Formula & Symmetry & Method & Result \\
\hline
CsKIrF$_{6}$ & P312 & r²SCAN & magnetisation 0.058 T \\
Li4CrW3O12 & P1 & r²SCAN+U & hole mass (along a) 1.9 m_e; hole mass (along b) 8.5 m_e; hole mass (normal to the ab plane) 49 m_e \\
K$_{2}$PoCl$_{8}$ & C2/m & r²SCAN+rVV10 shifted to the HSE06 gap & onset of direct absorption at 1 per μm 4.11 eV; calculated onset above band gap 0.01 eV; onset of direct absorption at 10 per μm 4.55 eV; direct absorption at 589 nm 0.00 per μm; efficiency of an ideal solar cell 0.5 μm thick by direct absorption 0.0 % \\
Pd$_{2}$Au$_{6}$Al & C2/m & r²SCAN & quadrupole coupling size (Al) 7.89 MHz; highest NQR line (Al) 2.17 MHz \\
NbNi15Al4 & P4/mmm & r²SCAN & plasma frequency 2.56 eV; rms Fermi velocity 2.52 ×10⁵ m/s; resistivity times mean free path 23.5 ×10⁻¹⁶ Ω m²; lowest plasma frequency 1.75 eV; highest plasma frequency 2.88 eV; resistivity times mean free path along best axis 18.2 ×10⁻¹⁶ Ω m² \\
Rb$_{2}$NaAmF$_{6}$ & I4/m & r²SCAN & energy above hull 46 meV/atom; cohesive energy 4.36 eV/atom; density 5.05 g/cm³; formation energy with spin-orbit coupling -3.362 eV/atom \\
ThCd3 & P63/mmc & r²SCAN & wavelength (dip in reflectance) 400 nm; reflectance (dip in reflectance) 39 % \\
CaSn2S4 & Ama2 & r²SCAN+rVV10 & distance to the next valence band 0.71 eV \\
Sr$_{2}$MgIn$_{7}$ & P$\bar{4}$m2 & r²SCAN & electrons per atom (filled shells, In 5s) 1.1; band centre from the Fermi level (filled shells, In 5s) -6.01 eV; electrons per atom (filled shells, In 5p) 2.5; band centre from the Fermi level (filled shells, In 5p) -2.88 eV \\
Ba$_{2}$Zn$_{3}$In$_{4}$Sn & P$\bar{4}$m2 & r²SCAN & density 6.53 g/cm³ \\
CrTiO4 & C2/m & r²SCAN+U & effective density of valence states at 300 K 1.8e+20 per cm³; distance to the next valence band of its spin 0.33 eV; distance to the valence top of the other spin 1.38 eV \\
TaNb$_{12}$Au$_{3}$ & Pmmm & r²SCAN & plasma frequency 2.35 eV; rms Fermi velocity 1.94 ×10⁵ m/s; resistivity times mean free path 19.5 ×10⁻¹⁶ Ω m²; lowest plasma frequency 2.16 eV; highest plasma frequency 2.63 eV; resistivity times mean free path along best axis 16.8 ×10⁻¹⁶ Ω m² \\
Tl$_{3}$InO$_{3}$ & P2$_{1}$/m & r²SCAN+rVV10 & elastic constant (C46) -0.9 GPa \\
Dy$_{3}$Sc$_{2}$S$_{7}$ & C2/m & r²SCAN & plasma frequency 2.05 eV; rms Fermi velocity 5.50 ×10⁵ m/s; resistivity times mean free path 64.6 ×10⁻¹⁶ Ω m²; lowest plasma frequency 0.75 eV; highest plasma frequency 3.15 eV; resistivity times mean free path along best axis 28.2 ×10⁻¹⁶ Ω m² \\
HfAl2Ge & I4/mmm & r²SCAN & mean Bader basin volume (Hf) 15.6 Å³; mean Bader basin volume (Al) 15.4 Å³; mean Bader basin volume (Ge) 21.2 Å³ \\
NbVO$_{4}$ & C2/c & r²SCAN+U & mean Bader basin volume (Nb) 8.9 Å³; mean Bader basin volume (V) 7.9 Å³; mean Bader basin volume (O) 11.1 Å³ \\